## tetragonal Ra1 Te3 in P4̄2₁m, tetragonal, temperature: 300
Boltzmann equation in PET-MAD, on a structure that the potential relaxed and DFT didn't results
mean lattice thermal conductivity at 300 K by the Boltzmann equation in a learned potential: 0.41 W/(m K)
lattice thermal conductivity in its best direction at 300 K by the Boltzmann equation in a learned potential: 0.42 W/(m K)
lattice thermal conductivity in its worst direction at 300 K by the Boltzmann equation in a learned potential: 0.41 W/(m K)
ratio of the best direction's lattice thermal conductivity to the worst's at 300 K by the Boltzmann equation in a learned potential: 1.02
mean lattice thermal conductivity with one isotope of each element at 300 K by the Boltzmann equation in a learned potential: 0.41 W/(m K)
mean width of the phonons, as a share of their frequency, at 300 K by the Boltzmann equation in a learned potential: 5.0 %